Calculations on the band of the bend of OH bonded to three Hf (mixed with the bend of OH bonded to two Hf; the higher in wavenumber of 2 such; one mode per cell) at the reacting site after the step O-H* + HfCl4 → O-HfCl3* + HCl on hydroxylated m-HfO₂(001) with 7.6 bridging OH/nm² (cell area 1.1 nm²) with r2SCAN+rVV10 (remark: such values missed their lab check in r2SCAN+rVV10; the product may have lower forms) yield a harmonic vibrational frequency of 784 cm-1.
Calculations on the (213̄2) twin in hcp Os with r²SCAN (remark: not checked against measurements) yield an ideal work of separation referenced to relaxed pristine surfaces of 5.74 J m⁻² and an ideal brittle fracture energy of the perfect lattice on the GB planes of 8.31 J m⁻².
With HSE06 + Boltzmann transport with a constant mean free path, we obtain for Ca₅Au₂ in C2/c (r2SCAN-optimized geometry with lattice parameters b < c < a) (remark: not checked against measurements) an orbital MR (B ⊥ I, Bλ = 100 T nm, three-axis average) of 5.4 %, an orbital MR (B ⊥ I, Bλ = 1000 T nm, three-axis average) of 98 %, an orbital magnetoresistance with field parallel to current (average of three axes, B times mean free path = 100 T nm) of 3.6 % and an orbital magnetoresistance with field parallel to current (average of three axes, B times mean free path = 1000 T nm) of 52 %.
With r2SCAN+rVV10, we obtain for the reaction MoCl5 → MoCl4* + Cl* at a full inhibitor layer of acetylacetone (enol) (bound by Hacac → C5H7O2* + H*; 2.6 per nm²) on bare C54-TiSi2(001) (1.57 nm² cell) (remark: not checked against measurements; other bonds change too; the inhibitors move aside, over an unknown barrier; the slab has a lower form) a reaction energy before product desorption, relative to the separated reactants of -2.37 eV.
Calculations on the splitting of surface-bound AlH₂(N(CH₃)₃) into surface-bound AlH₂ and N(CH₃)₃ fragments on the (111) face of iridium with r2SCAN+rVV10//rev-vdW-DF2 (remark: this method puts whole depositions too far uphill; a bond is so stretched that an adsorbate may be little more than its pieces) yield a ΔEr (each adsorbed species calculated separately) of 0.43 eV.
Calculations on the point defect As_O in quartz (SiO₂) in P3₂21 (μ_tot(q = +1) = 0 μB, μ_tot(q = 0) = 1 μB) with HISS (remark: the spin is unsure; a lower state was found; such values missed their lab check) yield an energy released on relaxing charge state +1 from the equilibrium geometry of charge state 0 to its own of 1.00 eV, a Huang–Rhys factor S for relaxation in charge state +1 from the geometry of charge state 0 of 34, an effective vibrational energy ħΩ of the charge +1 state along the +1/0 configuration coordinate of 21 meV, an energy released on relaxing charge state 0 from the equilibrium geometry of charge state +1 to its own of 1.16 eV, a Huang–Rhys factor S for relaxation in charge state 0 from the geometry of charge state +1 of 39 and an effective vibrational energy ħΩ of the charge 0 state along the +1/0 configuration coordinate of 23 meV.
With HISS, we obtain for nitrogen incorporated in place of oxygen in an amorphous oxide of In, Ga and Zn in the atomic ratio 3:2:1 (fourfold O site in the pristine host, with Ga at 1.97 Å and In at 2.12, 2.19 and 2.22 Å) (remark: a learned potential made the glass; not checked against measurements, and a related check on crystals missed; a single hole may be bound too weakly; one site in one model) a donor ionization energy (+1/0) of 1.57 eV, a (0/-1) charge transition level below the CBM of 0.92 eV, a (+1/0) charge transition level above the VBM of 1.78 eV and an acceptor ionization energy (0/-1) of 2.44 eV.
Calculations on Zn-site Ge near the a-HfO₂/a-InGaZn₄O₇ interface (2.3 Å from interface 1 on the amorphous InGaZn₄O₇ side) with r²SCAN (remark: one site in one model; shallow levels aren't counted) yield a stable charge state q for any EF in the a-InGaZn₄O₇ gap of 2 e.
Calculations on the O_N–Oᵢ complex in β-Si₃N₄ (charge 0, spin 1/2, on the N site with 3 Si at a mean 1.73 Å, about Cs symmetry, nucleus: Si with 4 N at 1.71 to 1.77 Å, 2.92 Å from the atom with the most spin, mean of 2 alike) with r2SCAN on HSE06 geometries yield a Voronoi atomic spin population ρ of 0.001 electrons.
With harmonic transition-state theory on rev-vdW-DF2, we obtain for loss of one H atom from adsorbed CH₂CHCC to the surface, forming CHCHCC* and H*, on Al-terminated Al₃Ta(110) (remark: this method missed its lab check on barriers) a log10 of the forward rate coefficient in s⁻¹ at 200 °C of 2.6, a log10 of the forward rate coefficient in s⁻¹ at 300 °C of 4.5, a log10 of the forward rate coefficient in s⁻¹ at 400 °C of 5.9 and a log10 of the reverse rate constant in s⁻¹ at 300 °C, per site at unit coverages of 7.3.
Calculations on the gas-phase dissociative electron attachment e⁻ + SiH(NHtBu) → SiH + NHtBu⁻ with CCSD(T)//ωB97X-D3(BJ) (remark: not checked against measurements) yield a thermochemical threshold at 0 K of 3.53 eV.
With HSE, we obtain for an O vacancy near the interface of Al2O3 on Al0.25Ga0.75N(0001) (3.6 Å into the amorphous Al2O3 from interface 1, the Ga face, (0001), of Al0.25Ga0.75N against Al2O3, at a site bonded to 3 Al) (remark: one site in one model; a metastable level; includes a wider rearrangement of the stack; not converged with the cell's size; a lower structure may be missing; this method missed its lab check; includes rebonding) a vertical trap level above EV of Al₀.₂₅Ga₀.₇₅N, charge state +1 → +2 of 1.43 eV, a relaxation energy after the vertical transition from charge +1 to +2 of 1.66 eV and a ΔQ (+2/+1) of 4.1 amu^½ Å.
With r2SCAN on HSE06 geometries, we obtain for the C_N–C_N complex in sinoite (Si₂N₂O) (charge +1, spin 1/2, about C1 symmetry, nucleus: Si with 1 O at 1.59 Å, 1 N at 1.70 Å and 2 C at 1.82 to 1.84 Å, 1.82 Å from the atom with the most spin) (remark: this charge is never the stable one) a Voronoi atomic spin population ρ of 0.018 electrons.
With DLPNO-CCSD(T)/CBS//B3LYP-D4 plus ωB97M-V/SMD solvation, we obtain for hydrolytic scission by liquid water of the silicon–oxygen bond in Si(OH)₃-OPO(OH)₂ (a cluster representing phosphorus-doped silica glass) (associative mechanism, in pure water, 3 extra water molecules treated explicitly) (remark: this method missed its lab check; in ωB97M-V/SMD it lies below a neighboring minimum, so is no barrier from that side) a ΔG of TS1 for Si-O bond formation at 25 °C with respect to the separate reactants of 15.3 kJ/mol.
With LAK on r2SCAN geometries, we obtain for a Ga atom (bonded to 6 O; 3.29 Å from the defect) at an O vacancy (charge 0; the missing O was bonded to 1 In and 2 Ga; nearest metals Ga at 1.6 Å, In at 1.6 Å, Ga at 2.7 Å, Ga at 3.0 Å and In at 3.2 Å) in a-In-Ga-O (cation ratio In:Ga = 1:1) (remark: such values missed their lab check; a learned potential made the glass) a ⁷¹Ga QCC (C_Q) of -11.6 MHz.
Calculations on a Ga atom (neighbours O at 1.88, 1.88, 1.96 and 2.34 Å; H at 1.55 Å; nearest metal Ga at 2.99 Å; 1.55 Å from the defect) at an O vacancy holding one H (charge 0; as H on metal; the missing O was bonded to 3 Ga; nearest metals Ga at 1.7 Å, Ga at 1.9 Å, Ga at 2.5 Å, Ga at 3.3 Å and Ga at 3.3 Å) in amorphous Ga₂O₃ (a-Ga₂O₃) with r²SCAN (remark: a learned potential made the glass; this form is never the stable one in HSE06) yield a local s spin magnetization inside the PAW sphere of 0.017 electrons, a p component of the local spin magnetization in the PAW sphere of 0.017 electrons and an atomic d spin population ρd within the PAW radius of 0.007 electrons.
With binary-encounter-Bethe (BEB) theory on Hartree-Fock orbitals with an ωB97M-V threshold, we obtain for gaseous Ti(tBu)Cl3 (name: (tert-butyl)trichlorotitanium) (remark: not checked against measurements; Hartree-Fock's electronic state may differ from DFT's) a total electron-impact ionization cross section at 70 eV of 22.0 Å², a total electron-impact ionization cross section at 100 eV of 21.5 Å², a total electron-impact ionization cross section at 200 eV of 17.0 Å², a total electron-impact ionization cross section at 500 eV of 9.97 Å² and a total electron-impact ionization cross section at 1000 eV of 6.04 Å².
Calculations on XeF₂ on the hydroxylated (0001) face of alpha-phase Al₂O₃ bearing 15.3 bridging OH nm⁻² (0.73 intact molecules per nm²) with r2SCAN+rVV10 yield a sum of the net atomic Bader charges over the adsorbate of -0.02 e and a vacuum energy level shift on adsorption of 0.43 eV.
With rev-vdW-DF2, we obtain for the reaction COH* → OH* + C* on Ni/Si-terminated NiSi(111) a C-O bond length in the transition state (breaking bond) of 1.87 Å, a magnitude of the TS imaginary frequency with the slab atoms held fixed of 351 cm-1, a net charge on the adsorbate at the saddle point (Bader partitioning) of -2.06 e and a zero-point energy contribution to the forward activation barrier of -0.02 eV.
With r²SCAN, we obtain for an O atom (bonded to 1 In and 3 Zn; 3.74 Å from the defect) at interstitial H (charge -1; as H on metal; nearest metals Zn at 1.6 Å, Zn at 1.7 Å, Zn at 2.6 Å, Zn at 2.6 Å and Zn at 2.8 Å) in amorphous In-Zn oxide (In:Zn = 1:3) (remark: not checked against measurements; a learned potential made the glass; usually not the lowest form at this charge; includes a lasting rearrangement of the glass; without the cell's charged background, about 0.2 eV higher per unit of positive charge; with the core hole its sign may differ) an initial-state oxygen 1s core-electron binding energy minus its mean value in the film without defects of -0.10 eV and an initial-state O 1s core-level shift (CLS) from the same atom's binding energy in the pristine structure of -0.14 eV.
With GGA-PBEsol, we obtain for Pt on Au(110) in pseudomorphic registry (remark: the same calculation in r2SCAN+rVV10 missed its lab check on wetting) a layer 1 addition energy per atom, relative to the equilibrium bulk metal (negative: wets) of 0.75 eV, a Δγ = (EML/sub − E_sub − N E_bulk)/A of 1.03 J m⁻² and a burial energy per atom of the first monolayer, below the substrate's top layer of -0.43 eV.
With r2SCAN+rVV10, we obtain for polar orthorhombic (Pca21) ZrO₂ with Ta on 12.5% of the cation sites and N on 6.25% of the anion sites (zero stress, single Zr₂₈Ta₄O₆₀N₄ SQS, homogeneous polarization switching via the tetragonal phase) (remark: not checked against measurements) an activation barrier for ferroelectric switching of 47.1 meV per formula unit, an energy of the polarization-reversed state with respect to the starting state, for a fixed dopant arrangement of 1.1 meV per formula unit and a half the switched polarization along c of 53.9 μC cm⁻².
Calculations on S on As's site in CuAu-ordered GaAlAs2 in P-4m2 (an ordered alloy, with the pure elements as reservoirs) with rev-vdW-DF2 with HSE06 band edges (remark: not checked against measurements) yield an E_form (EF at midgap) of -0.46 eV and a lowest-formation-energy charge state at midgap of 1 e.
With r2SCAN+rVV10, we obtain for the 180° DW on (112̄0) in wurtzite-type Al₀.₅₀₀Sc₀.₅₀₀N (a-plane (armchair) inversion domain boundary, one random occupation of 240 lattice sites) (remark: not checked against measurements) a domain wall energy of 125 mJ/m².
Calculations on O trapped at a vacancy of Si in Ni2Si in Pnma (O next to 1 Si and 4 Ni) with r²SCAN yield a QTAIM atomic charge q(O) of -1.35 e and an O Bader volume of 9.4 Å^3.
Calculations on polar orthorhombic (Pca21) ZrO₂ with Ga on 3.12% of the cation sites and F on 1.56% of the anion sites (at zero stress, single quasirandom Zr₃₁GaO₆₃F supercell without domain walls, tensor axes: 1 long axis, 3 along P (P = 0 in fluorite)) with r2SCAN+rVV10 (remark: not checked against measurements) yield an elastic constant C44 of 82 GPa, an elastic constant C55 of 82 GPa and an elastic constant C66 of 119 GPa.
With scalar-relativistic r2SCAN, we obtain for a neutral Mg atom interacting with a neutral Ar atom in vacuum (lowest-lying state found, central collision (b = 0), energy in the centre-of-mass frame) (remark: not checked against measurements) a distance of closest approach r0 at E = 1000 eV of 0.4092 Å and a distance of closest approach r0 at E = 3000 eV of 0.2467 Å.
With rev-vdW-DF2, we obtain for CH₂N* dissociation to HCN* + H* on the IrAl(110) surface exposing both Al and Ir (remark: this method missed its lab check) a transition-state energy relative to the adsorbed reactant of 1.19 eV.
With BEEF-vdW on rescaled rev-vdW-DF2 geometries, we obtain for the Pt_Ru defect 2.1 Å beneath the Al/Ru-terminated (110) surface of RuAl (remark: the same calculation in rev-vdW-DF2 missed its lab check on pure metals) a formation energy of substitutional Pt on the Ru site (referenced to the elemental solids) of -1.13 eV and a solute segregation energy (zero at the corresponding site 4.2 Å deep, negative where this site is more stable) of 0.07 eV.
With CCSD(T)//PBE0-D3(BJ), we obtain for the gas-phase reaction TiMeCl3 → TiMeCl2 + Cl a ΔH_diss(298 K) of the bond of 413.5 kJ/mol.
With rev-vdW-DF2, we obtain for N/Ti-terminated TiN(100) with adsorbed Ti(HI)NI₃ an intra-adsorbate Ti–N bond length of 1.75 Å.
With r²SCAN, we obtain for a Ga atom (bonded to 4 O; 3.71 Å from the defect) at interstitial H (charge -1; as H on metal; nearest metals Zn at 1.6 Å, Zn at 1.7 Å, Ga at 3.7 Å, In at 3.8 Å and Zn at 3.9 Å) in low-density amorphous structure of InGaZnO₄ at 4.75 grams per cubic centimetre (remark: such values missed their lab check; a learned potential made the glass; usually not the lowest form at this charge; includes a lasting rearrangement of the glass) a ⁷¹Ga QCC (C_Q) of -9.1 MHz and a quadrupole asymmetry parameter η of 0.76.